First-principles data

* Hf2TeSeH2Br2 in Pm: HSE06+D3 mean Se-site bond distance (CN = 6) 2.689 Å
* Li5AgSe4 in C2/m: r2SCAN meta-GGA mean Se-site bond distance (CN = 6) 2.575 Å
* MgSn5Se6 in C2/m: HSE06 hybrid DFT mean Se-site bond distance (CN = 6) 2.982 Å
* Sc4SiGeSe2 in P2/m: r2SCAN meta-GGA mean Se-site bond distance (CN = 6) 2.805 Å
* Sc4ZrSe in C2/c: r2SCAN meta-GGA mean Se-site bond distance (CN = 6) 2.633 Å